GdNaCs$_{2}$H$_{4}$F$_{2}$ (Imm2, No. 44) was studied in r2SCAN+rVV10 (remark: the magnetic order is undecided), where its net magnetic moment μ equals 0.7 μ_B/atom.

V$_{7}$TiLu$_{3}$PO$_{24}$ (P1, No. 1) was studied in HSE06, where its largest site-resolved magnetic moment equals 0.74 μ_B, its magnetic polarization J equals 0.00 T and its lowest energy among non-FM spin configurations, referenced to FM equals -4 meV per magnetic atom.